Calculated properties

Compound; Symmetry; Case; Functional; Remark; Result
W-Ti-Pd compound WTiPd₄; P4/mmm; -; PET-OMAD-S (machine-learned potential); -; lowest zone-centre optic mode frequency (negative when imaginary) 66.23 cm^-1
SnMg₂GeN₄; Pmn2₁; -1% uniaxial strain along [100]; DD-RSH-CAM; -; computed lowest direct bandgap 3.358 eV
PbSnSSe; R-3m; -1% biaxial strain in the (0001) plane; r2SCAN; -; "unit cell dimension a 4.197 Å; c lattice constant 41.97 Å; density ρ 6.798 g/cm³; mean nearest-neighbor separation 2.962 Å; shortest center-to-vertex distance in the Sn coordination polyhedron 2.916 Å; longest Sn–X distance (X = first-shell neighbor) 2.993 Å"
CdPb₂SSe₂; P3̄m1; -; PBEsol; without LO-TO splitting; highest-frequency Γ mode without LO–TO splitting 210 cm^-1
Hg₄Mg₃S₅Se₂; R3m; -; r2SCAN+rVV10; -; computed lowest direct bandgap 0.535 eV
Ga₄InP₃As₂; R3m; +0.5% uniaxial strain along [11-20]; GFN1-xTB (tight binding); -; "energy relative to the unstrained structure 0.159 meV atom⁻¹; uniaxial tensile stress (negative in compression) 0.435 GPa"
Ir7Al; Fm-3m; -; GFN1-xTB (tight binding); -; lowest zone-centre optic mode frequency (negative when imaginary) 72.57 cm^-1
Zr-Al-In compound Zr₂AlIn; I4/mmm; -; r2SCAN+SOC; -; formation enthalpy -0.45 eV atom⁻¹
Ta-Ru compound Ta₅Ru; Cmmm; +1.5% uniaxial strain along [100]; HISS; -; "average DOS within approximately ±0.2 eV of the Fermi level 0.665 states/eV per atom; energy relative to the unstrained structure 2.251 meV atom⁻¹; uniaxial tensile stress (negative in compression) 2.995 GPa"
Hf₂NbTiCr₂N₆; C2; -; PBEsol; -; "average DOS within approximately ±0.4 eV of the Fermi level 0.417 states/eV per atom; near-EF spin polarization -1.90 %; G_VRH 127.0 GPa; E_VRH 329.0 GPa; ω_max(Γ) of the simulation cell 676.0 cm^-1; highest spin magnetic moment among all atomic sites 2.018 Bohr magnetons"
InGaPSb; I2₁2₁2₁; -; r2SCAN+SOC; -; V/N 27.1 Å³/atom
Cu₂MgSiSe₄; I4̄2m; -; PBEsol+D3(BJ)-ATM; -; me* 0.12 mₑ